DFT results

| compound | case | theory | remark | stable charge with the Fermi level at the VBM of amorphous InGaZnO4 [e] | stable charge with the Fermi level at the CBM of amorphous InGaZnO4 [e] |
|---|---|---|---|---|---|
| near-interfacial Cu_i defect in an a-Al₂O₃/a-InGaZnO₄ stack | distance to interface 1 = 1.2 Å, in a-InGaZnO₄, CN(O) = 4 at q = +3, CN(O) = 3 at q = +1 | r2SCAN meta-GGA | one site in one model; shallow levels aren't counted | 2 | 1 |